Calculated properties

1. 4H-carborundum, substitutional Mg impurity at the Si site next to C on the Si site, 4H polytype, charge -1, spin 1/2, on the quasi-cubic site of Si and the quasi-cubic site of Si, about C1 symmetry, nucleus: C with 1 C at 1.57 Å, 2 Si at 1.92 to 1.93 Å and 1 Mg at 2.26 Å, with the most spin: HSE06 hybrid DFT ¹³C hyperfine tensor eigenvalue with the smallest absolute value 13.4 MHz, A(¹³C) principal value (second largest in magnitude) 14.9 MHz, largest-magnitude principal value of the ¹³C hyperfine tensor 189 MHz, core-polarization contribution to the ¹³C isotropic hyperfine coupling constant -67.9 MHz
2. one niobium atom incorporated on the aluminum sublattice of CoAl at 4.1 Å below the Al/Co-terminated (110) face: rev-vdW-DF2 (remark: this method missed its lab check on pure metals) energy to replace one aluminum atom with niobium using the elemental solids as reservoirs 0.89 eV